Simulation summary

NdGaO3 (space group Pnma, no. 62)
functional: RPBE
remark: the highest polar mode's
Γ-point TO mode frequency: 527 1/cm

BN (space group F-43m)
functional: PBE+D3
Γ-point TO mode frequency: 1046 1/cm
lab value: zone-centre TO phonon 1054.7 cm⁻¹ (cubic, zinc blende, 298 K, Raman scattering)

NaCl-type YbS
functional: HSE
Γ-point TO mode frequency: 185 1/cm
lab value: zone-centre TO phonon 203 cm⁻¹ (77 K, IR)

galena (PbS) (space group Fm-3m)
functional: PET-OMAD, harmonic, on a structure that the potential relaxed and DFT didn't
Γ-point TO mode frequency: 71.4 1/cm
lab value: zone-centre TO phonon 8.2 meV, or 66.1 cm⁻¹ (far-infrared reflection)

rutile MgF2 (space group P4_2/mnm, no. 136)
functional: revPBE+D3
remark: the highest polar mode's
Γ-point TO mode frequency: 436 1/cm

pyrophanite (MnTiO3)
functional: r2SCAN+U
remark: the highest polar mode's
Γ-point TO mode frequency: 676 1/cm

schafarzikite (FeSb2O4)
functional: PBE0
remark: the highest polar mode's
Γ-point TO mode frequency: 711 1/cm

anti-ReO3 Cu3N
functional: PBE0
remark: the highest polar mode's
Γ-point TO mode frequency: 661 1/cm

B1 RbF
functional: optB86b-vdW
Γ-point TO mode frequency: 159 1/cm
lab value: zone-centre TO phonon 156 cm⁻¹ (infrared reflectivity oscillator fit)

rock salt KCl (space group Fm-3m, no. 225)
functional: HSEsol
Γ-point TO mode frequency: 141 1/cm
lab value: zone-centre TO phonon 144 cm⁻¹ (298 K, infrared absorption)

B3 AlP
functional: LDA
Γ-point TO mode frequency: 440 1/cm
lab value: zone-centre TO phonon 439.4 cm⁻¹ (zincblende, single crystal)

scheelite-type BaWO4 (space group I41/a)
functional: r2SCAN+rVV10
remark: the highest polar mode's
Γ-point TO mode frequency: 814 1/cm